Computed values

ScP2 (P21/c); derived from the RPA on formation and cohesion (on PBEsol's orbitals); compound E$_{f}$ per P atom (RPA): -1.52 eV
γ-manganese tetraphosphide; derived from the RPA on formation and cohesion (on PBEsol's orbitals); compound E$_{f}$ per P atom (RPA): -0.48 eV